First-principles data

According to PET-OMat-S (machine-learned potential), SbGa2AlN4 (P-4m2) has an E_form of -0.28 eV per atom.
At the DFT-LDA level, YIn2Cu3O6 (C2/m) (remark: doubtful: it includes the strain energy of another functional's geometry) shows an E_form of -1.74 eV per atom.
At the GGA-PBE level, ordered InP0.5As0.5 (#166) shows an E_form of -0.03 eV per atom.
According to rev-vdW-DF2, TaPd2 (Immm) has an E_form of -0.48 eV per atom.
According to r²SCAN, Ag1 Cu1 Sn1 (#160) has an E_form of 0.23 eV per atom.
At the r²SCAN level, AuCu3-type MgPd3 shows an E_form of -0.47 eV per atom.
According to GGA-PBE, Zr2P2S (P-3m1) has an E_form of -0.96 eV per atom.
At the r²SCAN level, Li1 Mg2 P2 (#139) shows an E_form of -0.45 eV per atom.